First-principles data

Au₂Bi₄LaY (P4mm), under uniaxial strain of -2% in the [100] direction
functional: PET-OMat-S (machine-learned potential)
volume per atom: 27.5 Å³ per atom

F₆LiMg₂Na (Amm2), (100) in-plane biaxial strain of +2%
functional: r²SCAN
unit cell dimension a: 7.197 Å
cell length b: 2.997 Å
length of lattice vector c: 9.794 Å
D_calc: 3.027 g/cm3
nearest-neighbor distance averaged over all atoms: 2.007 Å
distance from lithium to the closest atom in its first coordination shell: 1.976 Å

Cl₃CsGe (R3m)
functional: GGA-PBEsol
calculated band-gap energy: 1.19 eV

LiMnNbO₄ (P4₃22)
functional: revPBE
remark: doubtful: it includes the strain energy of another functional's geometry
formation enthalpy: -2.13 eV/atom